FrO2Pd (#63)
functional: HISS
average DOS within approximately ±0.2 eV of the Fermi level: 0.467 states/eV per atom

PdPtTiZn (#119)
functional: HSE
average DOS within approximately ±0.2 eV of the Fermi level: 0.111 states/eV per atom